DFT results

Within AM05, neutral V_In in InZr2 in P63/mmc (Zr-rich environment, 36 atoms per supercell) (remark: doubtful: it includes the strain energy of another functional's geometry) is found to have a formation energy of 2.19 eV.

Within M08-SO, P_Se (next to 1 As and 1 Se) in As2Se5 in Fdd2 (on 1 of 20 sublattice sites) (remark: doubtful) is found to have a theoretical widest gap near the Fermi level of 3.516 eV, a net spin moment of the cell of 1 μB and a largest spin moment on one atom of 0.340 μB.

Within optPBE-vdW, P_S in Al2SSe2 in I41md (on 1 of 6 sublattice sites) is found to have a net spin moment of the cell of 1 μB and a largest spin moment on one atom of 0.338 μB.

Ga_Si (site 2 of 2) in Si4Ti5 in P41212 (on 1 of 16 sublattice sites) was studied in DFT-r2SCAN, where its density of states within about 0.4 eV of the Fermi level equals 0.618 states/eV per atom.

The (11-20) surface of AuNiSbSn in P3m1 (film thickness 8.2 Å) was studied in optB86b-vdW, where its work function equals 4.77 eV.

A neutral Sr vacancy (site 1 of 2) in Sr2LaInTe4 in P2/m (32-atom cell) was studied in WC (remark: doubtful: the moment doesn't fit the electron count, so bands are partly filled on this k-mesh), where its theoretical gap between filled and empty levels equals 0.000 eV.

Within r2SCAN+D3(BJ)-ATM, the (11-20) surface of HgAlSCl in P3m1 (5.4 Å film) is found to have a theoretical band gap of 2.88 eV.

Neutral Bi_Cu in AgBiCuO4 in Imma (28-atom supercell, referenced to the pure elements) was studied in DFT (LDA) (remark: doubtful: it includes the strain energy of another functional's geometry), where its formation energy equals -1.29 eV.